When the W-Y pair (W_Hf–Y_Hf) in monoclinic HfO2 (charge +1, atom: Y with 7 O at 2.15 to 2.37 Å, part of the defect) is calculated with PBEsol ΔSCF on r2SCAN geometries (remark: such values missed their lab check, which had only other elements), the Y 3d core-level shift with respect to Y_Hf in the -1 charge state is 0.59 eV.

When the N-Si pair (N_O–Si_Y) in cubic O3Y2 (charge -2, on the Y site with 6 O at 2.25 to 2.33 Å, atom: Y with 5 O at 2.24 to 2.38 Å, 1 N at 2.40 Å and 1 Si at 2.89 Å, 2.4 Å from the defect) is calculated with r2SCAN ΔSCF (remark: such values missed their lab check, which had only other elements), the ΔE_B(Y 3d) relative to the same site in the perfect lattice is -1.09 eV, the Y 3d core-level shift with respect to the site-averaged pristine bulk value is -1.11 eV, the initial-state term of ΔE_B(Y 3d) (defective minus perfect crystal, same site) is -0.71 eV and the screening contribution to the Y 3d binding-energy shift with respect to the corresponding site in the pristine crystal is -0.38 eV.